Calculated properties

Task: estimate the G0W0@ωB97X-D3(BJ)//ωB97X-D3(BJ) result for gaseous CBr3I (name: tribromoiodomethane) (remark: not checked against measurements).
Answer: binding energy of occupied level 8 (counted from the highest, with levels of like energy grouped) 22.5 eV, binding energy of occupied level 9 (counted from the highest, with levels of like energy grouped) 24.9 eV and binding energy of occupied level 10 (counted from the highest, with levels of like energy grouped) 27.4 eV

Task: estimate the G0W0@ωB97X-D3(BJ)//ωB97X-D3(BJ) result for gaseous SeHEt (name: ethylhydridoselenium) (remark: not checked against measurements).
Answer: binding energy of occupied level 8 (counted from the highest, with levels of like energy grouped) 20.1 eV, binding energy of occupied level 9 (counted from the highest, with levels of like energy grouped) 22.3 eV and binding energy of occupied level 10 (counted from the highest, with levels of like energy grouped) 25.0 eV

Task: estimate the G0W0@ωB97X-D3(BJ)//ωB97X-D3(BJ) result for gaseous SnMe3(NH2) (name: amidotrimethyltin) (remark: not checked against measurements).
Answer: binding energy of occupied level 8 (counted from the highest, with levels of like energy grouped) 21.9 eV, binding energy of occupied level 9 (counted from the highest, with levels of like energy grouped) 22.4 eV and binding energy of occupied level 10 (counted from the highest, with levels of like energy grouped) 25.7 eV

Task: estimate the G0W0@ωB97X-D3(BJ)//ωB97X-D3(BJ) result for gaseous AlMe2(NHMe) (name: dimethyl(methylamido)aluminium) (remark: not checked against measurements).
Answer: binding energy of occupied level 8 (counted from the highest, with levels of like energy grouped) 16.1 eV, binding energy of occupied level 9 (counted from the highest, with levels of like energy grouped) 21.3 eV, binding energy of occupied level 10 (counted from the highest, with levels of like energy grouped) 21.8 eV and binding energy of occupied level 11 (counted from the highest, with levels of like energy grouped) 26.6 eV

Task: estimate the G0W0@ωB97X-D3(BJ)//ωB97X-D3(BJ) result for gaseous InH3(SMe2) (name: (dimethyl sulfide)trihydridoindium) (remark: not checked against measurements).
Answer: binding energy of occupied level 8 (counted from the highest, with levels of like energy grouped) 16.1 eV, binding energy of occupied level 9 (counted from the highest, with levels of like energy grouped) 16.3 eV, binding energy of occupied level 10 (counted from the highest, with levels of like energy grouped) 20.5 eV, binding energy of occupied level 11 (counted from the highest, with levels of like energy grouped) 23.4 eV, binding energy of occupied level 12 (counted from the highest, with levels of like energy grouped) 23.7 eV and binding energy of occupied level 13 (counted from the highest, with levels of like energy grouped) 26.1 eV

Q: What does G0W0@ωB97X-D3(BJ)//ωB97X-D3(BJ) give for gaseous GeCl(NH2) (name: amidochlorogermanium) (remark: not checked against measurements)?
A: The binding energy of occupied level 8 (counted from the highest, with levels of like energy grouped) is 24.2 eV and the binding energy of occupied level 9 (counted from the highest, with levels of like energy grouped) is 27.0 eV.

Task: estimate the G0W0@ωB97X-D3(BJ)//ωB97X-D3(BJ) result for gaseous SnH3Ph (name: trihydrido(phenyl)tin) (remark: not checked against measurements).
Answer: binding energy of occupied level 8 (counted from the highest, with levels of like energy grouped) 15.0 eV, binding energy of occupied level 9 (counted from the highest, with levels of like energy grouped) 15.4 eV, binding energy of occupied level 10 (counted from the highest, with levels of like energy grouped) 16.6 eV, binding energy of occupied level 11 (counted from the highest, with levels of like energy grouped) 17.5 eV, binding energy of occupied level 12 (counted from the highest, with levels of like energy grouped) 19.6 eV and binding energy of occupied level 13 (counted from the highest, with levels of like energy grouped) 23.5 eV

Q: What does G0W0@ωB97X-D3(BJ)//ωB97X-D3(BJ) give for gaseous GaCl2(NSi2H6) (name: dichloro(disilylamido)gallium) (remark: not checked against measurements)?
A: The binding energy of occupied level 8 (counted from the highest, with levels of like energy grouped) is 13.0 eV, the binding energy of occupied level 9 (counted from the highest, with levels of like energy grouped) is 13.8 eV, the binding energy of occupied level 10 (counted from the highest, with levels of like energy grouped) is 14.1 eV, the binding energy of occupied level 11 (counted from the highest, with levels of like energy grouped) is 14.2 eV, the binding energy of occupied level 12 (counted from the highest, with levels of like energy grouped) is 15.9 eV and the binding energy of occupied level 13 (counted from the highest, with levels of like energy grouped) is 17.8 eV.